DFT results

r²SCAN+rVV10 run on shorted thin-film capacitor of wurtzite-structured Ga0.67Sc0.33N(0001) with C-terminated TiC(111) as top and bottom electrodes, single-domain film 8 cation planes thick, less abundant cation ordered in zigzag chains, TiC in the rock-salt structure strained to match the film (remark: not checked against measurements) finished: mean out-of-plane polar cation–anion displacement δ_z in the bulk crystal = 0.58 angstrom
r²SCAN+rVV10 run on wurtzite AlN(0001) capacitor with short-circuited Pt(111) electrodes, 8 cation planes thick, fcc Pt strained to fit the film, single domain, with 1/3 F added for each outermost cation at its top interface, polarized away from the top interface (remark: not checked against measurements) finished: mean out-of-plane polar cation–anion displacement δ_z in the bulk crystal = 0.59 angstrom
r²SCAN+rVV10 run on metal-ferroelectric-metal stack of (001)-oriented P4mm PbZr0.5Ti0.5O3 and V(001) electrodes at zero bias, 17 cation planes thick, ending in PbO, ordered alloy, bcc V strained to fit the film, single domain (remark: not checked against measurements) finished: mean out-of-plane polar cation–anion displacement δ_z in the bulk crystal = 0.42 angstrom
r²SCAN+rVV10 run on short-circuited IrO2(100)/Pca2_1-Hf0.5Zr0.5O2(001)/IrO2(100) heterostructure with each electrode terminated by its O plane, 8 cation planes thick, ordered alloy, rutile IrO2 strained to fit the film, abrupt single-domain model, polarization counted from cubic fluorite, with 1/2 O added for each outermost cation at its top interface, polarized toward the top interface (remark: not checked against measurements) finished: mean out-of-plane polar cation–anion displacement δ_z in the bulk crystal = 0.29 angstrom
r²SCAN+rVV10 run on metal-ferroelectric-metal stack of (001)-oriented P4mm PbTiO3 and Ag(001) electrodes at zero bias, 16 cation planes thick, ending in TiO2 below and PbO above, fcc Ag strained to fit the film, abrupt single-domain model, polarized toward the top interface (remark: not checked against measurements) finished: mean out-of-plane polar cation–anion displacement δ_z in the bulk crystal = 0.41 angstrom
r²SCAN+rVV10 run on shorted thin-film capacitor of wurtzite-structured Al0.67Sc0.33N(0001) with Ti-terminated TiN(111) as top and bottom electrodes, 8 cation planes thick, ordered alloy with zigzag chains of the rarer cation, rock-salt TiN strained to fit the film, single domain, with Si in place of all the outermost cations at its top interface, polarized toward the top interface (remark: not checked against measurements) finished: mean out-of-plane polar cation–anion displacement δ_z in the bulk crystal = 0.50 angstrom
r²SCAN+rVV10 run on a shorted capacitor of polar (Pca21) Hf0.5Zr0.5O2 (001) between Si-ended CoSi2(001) electrodes, 8 cation planes thick, ordered alloy, fluorite-type CoSi2 strained to fit the film, abrupt single-domain model, polarization counted from cubic fluorite, with 1/2 O removed and 1/2 F added for each outermost cation at its top interface, polarized toward the top interface (remark: not checked against measurements) finished: mean out-of-plane polar cation–anion displacement δ_z in the bulk crystal = 0.29 angstrom
r²SCAN+rVV10 run on (0001)-oriented wurtzite-type Zn0.67Mg0.33O between N-terminated WN(0001) electrodes at zero bias, 8-cation-layer monodomain film, minority cations ordered in zigzag chains, sharp interfaces, NiAs-structure WN electrodes strained to the film lattice (remark: not checked against measurements) finished: mean out-of-plane polar cation–anion displacement δ_z in the bulk crystal = 0.61 angstrom